Calculated properties

When akimotoite (MgSiO3) is calculated with LDA, the computed minimum direct band gap is 6.54 eV. Experimentally, MgSiO3 (enstatite, Pbca) has a band gap of 8.8 eV (300 K, normal-incidence specular reflectance).
We ran HSE on monoclinic BiCsGeS4 (P21/c) and found that its computed minimum direct band gap is 3.05 eV.